DFT results

Al(CH$_{3}$)$_{3}$Br(ads) on Mo(110) | rev-vdW-DF2 (remark: this method missed its lab check; an adsorbate has partly split; a pose with a barely broken bond is lower; some starts fell apart, so it may be short-lived) | formation energy referenced to solid Al and gas-phase HBr, CH$_{4}$ and H$_{2}$: -0.98 eV